Computed values

With revPBE, we obtain for Co substituting for Si (site 4 of 6) in SiGe [Cm] (16.7% Co) a calculated E_gap (HOMO-LUMO) of 0.000 eV. With r²SCAN, we obtain for a 2D slab of CdI2-type manganous iodide (number of layers: 3) (remark: not the ground state) a maximum site-projected spin moment of 4.376 μB. With PBEsol, we obtain for monoclinic HfSn2GeSi2N8 [Pm] (remark: doubtful) a formation energy from the elements of -0.6 eV per atom. With r²SCAN, we obtain for a neutral Cu vacancy in MgCuP [Pnma] (24-atom cell) a calculated largest Eg near the Fermi energy of 0.373 eV and a calculated E_gap (HOMO-LUMO) of 0.000 eV.